interstitial Ge in amorphous TiO2 (averaged over the lowest-energy site in each cell) was studied in DD-PBE0 on r²SCAN geometries (remark: not checked against measurements; a learned potential made the glass; a charge between them is left out, as it didn't stay on the guest), where its (4+/2+) charge transition level above the VBM equals 3.10 eV. Ti in an interstitial position (Ti_{i}) in zinc-blende GaAs [No. 216] (net spin moment: 2 μB for charge +2, 3 μB for charge +1) was studied in r2SCAN meta-GGA (remark: this method missed its lab check), where its (2+/+) charge transition level above the VBM equals 0.31 eV and its (2+/+) charge transition level below the CBM equals 0.65 eV. Within r2SCAN meta-GGA, a substitutional O atom (OC) in diamond (C) (net spin moment: 1 μB for charge +1, 0 μB for charge 0) (remark: the spin is unsure; may be a broken-symmetry spin state; this method missed its lab check) is found to have a (+/0) charge transition level above the VBM of 1.49 eV and a (+/0) charge transition level below the CBM of 2.87 eV. A Zn substitutional on Al adjacent to an Y substitutional on Al (ZnAl–YAl) in wurtzite AlN (ground-state configuration in each charge state) was studied in HSE06 hybrid DFT (remark: its two charges lie on unlike sites or axes; not checked against measurements), where its (0/-) charge transition level above the VBM equals 1.06 eV, its dε(0/-1)/dP, referenced to the VBM equals 6 meV/GPa and its ∂(E_CBM − ε(0/-1))/∂P equals 38 meV/GPa.